According to r2SCAN, normal spinel magnesium aluminium oxide has a Raman scattering efficiency integrated over the whole spectrum of 17 ×10⁻⁹ per cm per sr.